Simulation summary

Calculations on an excess oxygen atom in a-MoN (single cell, lowest-energy site, Mo neighbors at 2.07, 2.07, 2.15 and 2.22 Å, no ZPE) with PBEsol on rescaled r²SCAN geometries (remark: not checked against measurements; a learned potential made the glass) yield an E_sol (most stable site, per atom, vs. triplet O2 gas) of -2.72 eV.